At the rev-vdW-DF2 level, WCl5 adsorbed on bare Cu(111) (coverage 1.14 per nm², intact) shows a shortest bond length between an W atom of the adsorbate and an Cu atom of the surface of 2.56 angstrom.